## La2ZrO5 (Pnma, orthorhombic), temperature: 300
r²SCAN results
lattice thermal conductivity along c at 300 K by the Boltzmann equation in r2SCAN: 3.60 W/(m K)

## Dy(OH)2Br (P2_1/m, monoclinic)
r²SCANh results
formation energy: -2.2 eV/atom